Calculations on the Y0.7Al0.3O1.29N0.14/4H-SiC interface with r2SCAN (remark: a learned potential made the glass) yield an insulator density of 4.453 g/cm³ and an insulator's optical permittivity of 3.676.
With a dielectric-dependent hybrid + SOC, we obtain for the Sr0.5Ba0.5TiO3/SrSnO3 heterojunction grown on SrSnO3(001) a hole barrier from the first layer into the second of 1.037 eV, a calculated first layer's gap of 3.138 eV and a calculated second layer's gap of 4.281 eV.
With r²SCAN+rVV10, we obtain for P63/mmc Zr3Al3C5(0001) on Fm-3m CrN(100) a shortest distance across of 1.93 Å and an interface dipole of -0.76 eV.
Calculations on largely disordered Hf3Ba on amorphous ZrO2 with 7 O/nm² between them with r2SCAN (remark: a learned potential made the glass; this method failed its lab check) yield an effective work function of 3.676 eV.
With r²SCAN+rVV10, we obtain for the MoSeTe/In2Se3-oct vdW heterojunction (remark: unreliable, as it has next to no gap) a binding energy of 15.63 meV/Å², a spacing of 3.668 Å and an interface dipole of -0.562 eV.
With r²SCAN+rVV10, we obtain for I4/mmm TiGa3(112) on P42/mnm MgH2(100) (remark: this method failed a lab check: work of separation) a work of separation of 1.15 J/m².
With r²SCAN+rVV10 with HSE06 band edges, we obtain for a cubic SrHg(100)/chalcopyrite CuAlTe2(001) Schottky contact (remark: this method failed a lab check: a barrier's change between two metals on one substrate) an electron barrier of 1.39 eV and a hole barrier of 0.72 eV.
Calculations on orthorhombic SrZrO3(010) covered by tetragonal AgLaOS(001) with r²SCAN+rVV10 yield a work of separation of 1.40 J/m², a shortest distance across of 2.31 Å and an interface dipole of -0.22 eV.
Calculations on an Er/ZnS(001) stack with r2SCAN yield an interface energy of -3.79 J/m².
Calculations on P63/mmc Ta2GaC(0001) on C2/m As2Te3(100) with r²SCAN+rVV10 (remark: this method failed a lab check: work of separation) yield a work of separation of 3.10 J/m².
With r²SCAN with HSE06 band edges, we obtain for a Hf2Cu/Si(111) stack (remark: this method failed its lab check) an electron barrier of 0.24 eV and a hole barrier of 0.88 eV.
Calculations on HfMo2 on SiGe(001) with r2SCAN yield an interface energy of 0.21 J/m².